With SCAN, we obtain for Rh2CuPb (space group Fm-3m) a density of states within about 0.2 eV of the Fermi level of 0.382 states/eV per atom and a mean Fermi velocity of 5.361 10⁵ m/s.

With OFR2, we obtain for LaW2Al4 (space group I4/mmm) a density of states within about 0.2 eV of the Fermi level of 0.513 states/eV per atom.

With TM, we obtain for Co2GaGe2 (space group P-3m1) a density of states within about 0.2 eV of the Fermi level of 0.333 states/eV per atom.

With HSE06 hybrid DFT, we obtain for Y2TiNbGe2 (space group P-4m2) a density of states within about 0.2 eV of the Fermi level of 0.382 states/eV per atom, a spin polarisation near the Fermi level of 51.89 % and a largest spin moment on one atom of 0.397 μB.